{"formula": "amorphous ZnSnO3", "case": "interstitial Co, mean over sites", "xc": "hybrid DFT (HSE06)", "remark": "this method missed its lab check; a learned potential made the glass", "vertical defect level above E_v, charge state +4 to +3 [eV]": 1.01, "vertical CTL (+4 → +3) depth from the CBM [eV]": 1.49, "vertical defect level above E_v, charge state +3 to +2 [eV]": 2.22, "vertical CTL (+3 → +2) depth from the CBM [eV]": 0.28}